Computed values

Rb2KTlI4 (P2/m) by MACE-MPA-0 (machine-learned potential) (remark: without LO-TO splitting) -> top optical phonon 100 cm-1
Zr6RuAlC4 (P-6m2) by PET-MAD-S 1.6 (machine-learned potential) (remark: without LO-TO splitting) -> top optical phonon 611 cm-1
rhombohedral La2YAlO6 (R-3) by PET-MAD-S 1.6+D3(BJ) (machine-learned potential) (remark: without LO-TO splitting) -> top optical phonon 698 cm-1
Hf3Sn (Pm-3n) by PET-OMat-S (machine-learned potential) (remark: without LO-TO splitting) -> top optical phonon 202 cm-1
ScAgZnAl (F-43m), +3% biaxial strain in the (001) plane, other dimensions held by HSE06 (remark: without LO-TO splitting) -> top optical phonon 218 cm-1
rhombohedral In4AlAsBi4 (R3m) by PBEsol (remark: without LO-TO splitting) -> top optical phonon 262 cm-1
tetragonal Au2AgZn (P4/mmm), 8 GPa by r2SCAN (remark: without LO-TO splitting) -> top optical phonon 193 cm-1
Nb4Mo3Pt (Pmmm), +4.5% biaxial strain in the (001) plane by MACE-MPA-0 (machine-learned potential) (remark: without LO-TO splitting) -> top optical phonon 219 cm-1